[HSE06] an As dangling bond (backed by two Ga and one In) near the interface of Al2O3 on In0.5Ga0.5As(110), 1.0 Å into the In0.5Ga0.5As from interface 1, the upper (110) face of In0.5Ga0.5As against Al2O3, total charge 0, reaction: As• + H2O → As-OH + H (remark: one path at one site in one model; the released atom ends up bonded, not free; an end point may not be fully relaxed; the climb out of an intermediate well exceeds this barrier; more than one step, with one saddle converged; not checked against measurements): backward barrier = 0.38 eV
[HSE06] monoclinic gallium oxide, N–Li complex (N(O)–Li(Ga)), charge 0, spin 1/2, on the O site with 3 Ga at a mean 1.91 Å and the Ga site with 6 O at a mean 2.00 Å, about C1 symmetry, nucleus: Ga with 4 O at 1.80 to 1.96 Å, 2.78 Å from the atom with the most spin: nuclear quadrupole coupling constant (NQCC) of gallium-69 = 45.5 MHz, η = 0.21, Voronoi atomic spin population ρ = 0.000 electrons, atomic s spin population ρ_s (PAW sphere) = -0.001 electrons, p-projected spin magnetization within the atom's PAW sphere = -0.001 electrons, d-projected spin magnetization within the atom's PAW sphere = 0.001 electrons
[r²SCAN on r²SCAN+rVV10 geometries] hydroxylated monoclinic (-111) HfO2 with surface densities of 2.3 × 10¹⁴ cm⁻² terminal OH, 2.3 × 10¹⁴ cm⁻² bridging OH and 2.3 × 10¹⁴ cm⁻² H2O, intact adsorbed HCOOH, adsorbate coverage of 0.76 per nm² (remark: at best metastable, as a reacted form is lower): change in vacuum level on adsorption (after minus before) = -0.20 eV
[HSE06] interstitial C atom close to the interface between SiO2 and 4H-SiC(1-100), 1.0 Å into the amorphous SiO2 from interface 2, bonded to 1 C + 1 O at charge +2, bonded to 1 C + 1 O + 1 Si at charge -2 (remark: one site in one model; shallow levels aren't counted; includes a wider rearrangement of the stack; the defect moves or rebonds away from this site): stable charge state at the VBM of 4H-SiC = 2 e, stable defect charge in the n-type limit (E_F = E_CBM) of 4H-SiC = 0.00 e
[r²SCAN+rVV10] tetragonal ordered Mg0.5Zn0.5Se (P-4m2), P-for-Se substitution (P(Se)), ordered alloy: Bader charge on P for defect charge state q = +2 = -0.58 e, Bader charge on P for defect charge state q = 0 = -1.17 e, Bader charge on P for defect charge state q = -1 = -1.55 e
[r²SCAN+rVV10 with HSE06 band edges] 2H-molybdenum diselenide, Sr-for-Mo substitution (Sr(Mo)) (remark: not converged with the cell's size): E_ZPL (hole capture, initial charge -2) = 0.95 eV, Franck–Condon relaxation energy on hole trapping by the -2 charge state = 0.09 eV, mean phonon energy of the q → q + 1 hole-capture transition with q = -2 = 14 meV, Huang–Rhys factor S (lower bound, hole capture, q = -2) = 6.1, classical barrier for nonradiative hole capture in charge state -2 = 2.11 eV, full width at half maximum of the emission band at 300 K for hole capture at charge -2 = 0.16 eV
[r²SCAN] baddeleyite (zirconia), Y–N complex (Y(Zr)–N(O)), charge +4, at a 3-fold site of O, C1 symmetry, local vibrational mode: the highest of 3, mainly a stretch of O-N (remark: the structure may be metastable in r2SCAN): fraction of the mode's kinetic energy localized on the defect's N atom = 0.56, fraction of the mode's kinetic energy on one O atom 1.25 Å from the defect N atom = 0.41, fraction of the mode's kinetic energy on one O atom 1.27 Å from the defect N atom = 0.03
[rev-vdW-DF2] Co(acac)3 adsorbed on Si-terminated CoSi2(111) precovered with 5.4 Cl per nm², 1.49 nm² cell, acac: acetylacetonate (remark: this method missed its lab check on clean surfaces): ΔE_ads (negative for stable adsorption) = -1.06 eV, change in adsorption energy relative to the clean surface (positive = weaker binding) = -0.13 eV
[PBEsol on HSE06 geometries] alpha-alumina (R-3c), Zr–Zn complex (Zr(Al)–Zn(Al)), charge -1, spin 1/2, about C1 symmetry, nucleus: Al with 6 O at 1.81 to 2.00 Å, 3.29 Å from the atom with the most spin (remark: the isotropic part lacks core polarization): isotropic hyperfine parameter a for ²⁷Al = 16.2 MHz, axial part b of the aluminum-27 hyperfine interaction (A∥ = A_iso + 2b) = 0.77 MHz
[HISS] H at an interstitial site in amorphous Al-Sn-Zn oxide (Al:Sn:Zn = 1:2:4 at. ratio), per-site values, averaged (remark: a learned potential made the glass; not checked against measurements; a larger cell would probably lower r2SCAN's barrier at some sites): min. single-hop energy barrier for hydroxyl formation from H bound to metal, charge state -1 = 1.13 eV
[r²SCAN] Be substituted at the Ta position in non-crystalline TaB2, mean across local environments, one per site (remark: not checked against measurements; a learned potential made the glass): E_f of the substitutional defect relative to bulk Be and bulk Ta = 1.90 eV
[TASK] Ga dangling bond (backed by three N) with added NH2 near the interface of HfO2 on GaN(0001), 0.7 Å deep in GaN, interface 1, Ga-face (0001) GaN/HfO2 (remark: one site in one model; shallow levels aren't counted; a lower structure may be missing; the passivant also bonds to other atoms; its depth differs with its charge): equilibrium charge state with E_F = E_VBM of GaN = 2 e, charge state with the lowest formation energy for E_F at the CBM of GaN = 0.00 e
[rev-vdW-DF2] Ni_Si defect 4.6 Å beneath the Si/Ti-terminated (131) surface of C54 TiSi2, lattice constants ordered a < b < c (remark: this method missed its lab check on pure metals): substitutional defect formation energy E_f (μ_Ni from ferromagnetic bulk Ni, μ_Si from bulk Si) = 1.13 eV
[HSE06] monoclinic InGaZnO4 (IGZO) (P2/m), vacancy–Al complex (Va(Ga)–Al(Zn)), ordered-cation model, N↑ − N↓ equivalent to 1 μB at q = -1 and 0 μB at q = -2 (remark: one charge is never the lowest (negative U); the same atoms are lower as another defect; such energies were too low in their lab check): vertical transition energy for radiative electron capture, initial charge state -1 = 0.34 eV, vertical optical ionization energy, electron to the conduction band, initial charge state -2 = 2.48 eV, E_em^vert (h⁺ capture, initial q = -2) = 0.54 eV, vertical photoionisation energy for hole release from charge state -1 = 2.68 eV
[PBEsol with a finer k-mesh on r²SCAN+rVV10 geometries] shorted Hf0.5Zr0.5O2-based FeCAP (Pca21 phase, (111) orientation) with Rh(111) electrodes, 6 cation planes thick, ordered alloy, fcc Rh strained to fit the film, abrupt single-domain model, polarization counted from cubic fluorite, with 1/2 O removed and 1/2 N added for each outermost cation at its top interface, polarized away from the top interface (remark: the same calculation in HSE06 missed its lab check): electron barrier Φ_e at the interface with negative bound polarization charge = 1.62 eV, electron barrier height for polarization directed toward the interface = 1.90 eV, hole injection barrier at the electrode from which the polarization points away = 2.40 eV, hole injection barrier at the electrode to which the polarization points = 2.12 eV
[LAK on r²SCAN geometries] a-In-Zn-O (cation ratio In:Zn = 1:1), In atom (bonded to 6 O; 3.94 Å from the defect) at interstitial H (charge -1; as H on metal; nearest metals In at 1.8 Å, In at 2.7 Å, Zn at 2.9 Å, In at 2.9 Å and Zn at 3.5 Å) (remark: such values missed their lab check, which had only other elements; a learned potential made the glass; the structure isn't a minimum in HSE06; usually not the lowest form at this charge): ¹¹⁵In quadrupole coupling C_Q (eQV_zz/h) = -401 MHz
[rev-vdW-DF2] gaseous Y(bipy)(hfac)3, from the crystal with space group P21/c, 8 formula units per primitive cell, hypothetical packing copied from the Dy analogue, an ordered model of a disordered crystal: dipole moment magnitude = 10.59 D, average yttrium–oxygen bond length = 2.323 angstrom, average yttrium–nitrogen bond length = 2.518 angstrom
[r²SCAN+rVV10] RuCp2 adsorbed on GaN(10-10), with one F on each top Ga and one H on each top N, adsorbed without dissociation, 1.01/nm² (remark: not checked against measurements; the gap nearly closes, so it's sensitive to the cell and method): binding energy to the surface (negative if bound) = -0.63 eV
[r²SCAN] amorphous La2O3 with one added Ag atom, q = -1 e, Fermi level in mid-gap, arithmetic mean over the global-minimum sites of the cells (remark: not checked against measurements; a learned potential made the glass; the glass settled further in some cells): solution energy with bulk silver as the reference state = 1.69 eV, solution energy relative to a free Ag atom = -1.18 eV
[ωB97X-D3(BJ)] the gas-phase protolysis NiCp(NO) + HI → NiI(NO) + CpH: H–I bond length (reacting bond, second reactant) = 1.61 angstrom, Mayer bond order of the reacting H-I bond in the second reactant = 0.99
[G0W0@ωB97X-D3(BJ)//ωB97X-D3(BJ)] gaseous HNEt2, name: diethylamine: E_B of occupied level 7 (numbered from the HOMO, degenerate levels grouped) = 14.2 eV, E_B of occupied level 8 (numbered from the HOMO, degenerate levels grouped) = 14.9 eV, E_B of occupied level 9 (numbered from the HOMO, degenerate levels grouped) = 15.3 eV, E_B of occupied level 10 (numbered from the HOMO, degenerate levels grouped) = 15.9 eV, E_B of occupied level 11 (numbered from the HOMO, degenerate levels grouped) = 16.6 eV
[ωB97X-D3(BJ)] gas-phase oxidative addition NbHCp2 + NH3 → NbH2(NH2)Cp2: change in entropy from reactants to products at 298 K and 1 bar = -176.4 J/(mol K), zero-point energy difference (products minus reactants) = 9.7 kJ/mol
[r²SCAN+rVV10] amorphous SnO2, one H2 molecule, at one cell's bottleneck, in a ring of 4 Sn and 4 O atoms, centred 1.57 Å from the nearest atom of the undisturbed glass, closest contact H to O 1.82 Å (remark: a learned potential made the glass; bonds of the glass change; for the intact gas, which may also react with the glass): length of the activated jump = 3.5 angstrom, max net atomic shift over the hop (glass atoms only) = 0.5 angstrom, activation energy for that single hop out of the shallower well (coarser computational settings) = 0.99 eV, barrier height of that single hop above the lower of its two minima, at coarser numerical settings = 1.76 eV
[rev-vdW-DF2 with HSE06 band edges] zinc-blende GaSb (F-43m), interstitial Mn, with the pure elements as reservoirs (remark: an unsure finite-size correction; a lower state may be missing; not checked against measurements): defect formation enthalpy with the Fermi energy at midgap = 2.04 eV, most stable charge state with the Fermi level at midgap = 1 e
[PBEsol on r²SCAN+rVV10 geometries] t-PbZr0.5Ti0.5O3(001) (space group P4mm) between Rh-terminated RhAl(001) electrodes in short circuit, 17 cation planes thick, ending in PbO, ordered alloy, CsCl-type RhAl strained to fit the film, abrupt single-domain model (remark: the same calculation in HSE06 missed its lab check; the electrode is strained by up to 5.2%): electron barrier Φ_e at the interface with negative bound polarization charge = 1.25 eV, electron barrier height for polarization directed toward the interface = 0.79 eV, hole injection barrier at the electrode from which the polarization points away = 1.15 eV, hole injection barrier at the electrode to which the polarization points = 1.61 eV
[r²SCAN] CdTe (cadmium telluride), Sn-for-Cd substitution (Sn(Cd)), in the q = 0 charge state (remark: such values missed their lab check, which had only other elements): Te 3d E_B(defective) − E_B(pristine) in the initial-state picture for an atom 3.0 Å from the defect centre = -0.06 eV, ΔE_B(Te 3d) relative to the perfect crystal (initial state, mean of 3 atoms 3.1 Å from the defect centre) = -0.12 eV, ΔE_B(Cd 3d) relative to the perfect crystal (initial state, mean of 12 atoms 4.7 Å from the defect centre) = 0.01 eV, ΔE_B(Te 3d) relative to the perfect crystal (initial state, mean of 4 atoms 5.4 Å from the defect centre) = 0.03 eV
[RPBE//rev-vdW-DF2] H transfer from adsorbed N2H4 to adsorbed acac, giving Hacac* + NH2NH*, on Rh(100), Hacac: acetylacetone (enol), acac: acetylacetonate (remark: not checked against measurements): reaction energy with each species adsorbed separately = -0.22 eV
[HSE06] Si (silicon), Cr–Zn complex (Cr(i)–Zn(Si)), charge +1, spin 3/2, about C3v symmetry, nucleus: Si with 4 Si at 2.36 to 2.40 Å and 1 Cr at 2.87 Å, 2.87 Å from the atom with the most spin, mean of 3 alike (remark: may be spin-contaminated): Voronoi atomic spin population ρ = 0.017 electrons, d-projected spin magnetization within the atom's PAW sphere = 0.002 electrons
[DLPNO-CCSD(T)/CBS//B3LYP-D4 plus ωB97M-V/SMD solvation] aqueous reaction with reactants SiH(CH3)3 and H2O and products Si(OH)(CH3)3 and H2, purely implicit solvation in pure water, undissociated molecules at 1 M (remark: checked against only a few measurements): Gibbs free energy change for the reaction at 25 °C = -76.2 kJ/mol
[HSE06 ΔSCF on r²SCAN+rVV10 geometries] hydroxylated anatase TiO2(001), with 4.7 terminal OH per nm², C atom (bonded to 3 H and C) of intact adsorbed EtCOOH, coverage 0.78 per nm² (remark: not checked against measurements; the real surface's full reconstruction is left out): ΔBE(C 1s) relative to the C bonded to 3 H and C in gaseous propanoic acid = -0.54 eV
[RPBE-D3(0) on r²SCAN+rVV10 geometries] single O2 molecule + free-standing graphene with a 6-atom, single-hexagon pore, dissociative chemisorption state (remark: one such state, which may not be the lowest): max. antiparallel local moment (PAW sphere, absolute value) = 0.50 μ_B, largest site-projected magnetic moment, absolute value within its PAW sphere = 0.50 μ_B
[transition-state theory on r²SCAN+rVV10] Ge_1 on Ta(110) (remark: this method missed its lab check on barriers): single-path hopping rate in the most favourable direction at 25 °C = 27 s⁻¹, single-path hopping rate in the most favourable direction at 100 °C = 4700 s⁻¹, single-path hopping rate in the most favourable direction at 250 °C = 1.7e+06 s⁻¹, single-path hopping rate in the most favourable direction at 400 °C = 4.6e+07 s⁻¹